Simulation summary

rhombohedral Ga1 Ru1 Sr2 (#160) (3 GPa) was studied in OFR2, where its atomic volume equals 29 Å^3/atom. Within DFT-PBEsol, cubic F6 Pb1 Rb2 Zn1 (#225) is found to have an atomic volume of 17 Å^3/atom. tetragonal ruthenium(IV) oxide (#136) (+3% biaxial strain in (110), no Poisson relaxation) was studied in DFT-PBEsol, where its EPC constant λ equals 0.749 and its electron mean free path (EMFP) at 300 K equals 4.101 nm. Within optPBE-vdW, tetragonal Mg1 Pt1 Sc1 (#107) is found to have a lowest optical-branch frequency at the BZ center (negative for an imaginary mode) of 138.7 1/cm. monoclinic Al7 Ru1 (#10) was studied in DFT-r2SCAN, where its Ru-site bond length averaged over the 12 nearest neighbours equals 2.732 Å. Within DFT-PBEsol, trigonal Ca3 Cu2 (#164) is found to have an ab-plane ρ × λ of 15.66 10⁻¹⁶ Ω m², a c-axis resistivity–mean free path product of 12.49 10⁻¹⁶ Ω m², a Voigt-Reuss-Hill Poisson ratio ν_VRH of 0.333, a longitudinal sound speed in the polycrystalline material of 3.871 km/s, an isotropic aggregate V_S of 1.936 km/s and a Debye characteristic temperature from elastic data of 219.0 K. rhombohedral Ga5 N3 Sb2 (#160) was studied in PET-OMat-S (machine-learned potential) (remark: without LO-TO splitting), where its highest optical phonon frequency at Γ equals 647 1/cm. Within DFT-r2SCAN, trigonal N4 Nb2 V1 Zr1 (#156) is found to have an atomic volume of 10 Å^3/atom. CsRbK2I4 (P2/m) was studied in PET-OMat-S+D3(BJ) (machine-learned potential), where its lowest optical-branch frequency at the BZ center (negative for an imaginary mode) equals 22.02 1/cm. Within DFT-r2SCAN, orthorhombic Cu1 Ir1 Sc1 (#63) is found to have a lowest optical-branch frequency at the BZ center (negative for an imaginary mode) of 91.35 1/cm. orthorhombic O4 Zn2 Zr1 (#74) was studied in r²SCAN+D3(BJ), where its lowest optical-branch frequency at the BZ center (negative for an imaginary mode) equals 47.37 1/cm, its mean electronic dielectric constant ε_∞ equals 4.265 and its isotropically averaged refractive index n(λ → ∞) equals 2.065. Na2Li2SnO4 (C2/m) was studied in SevenNet-l3i5+D3(BJ) (machine-learned potential), where its lowest optical-branch frequency at the BZ center (negative for an imaginary mode) equals 148.6 1/cm.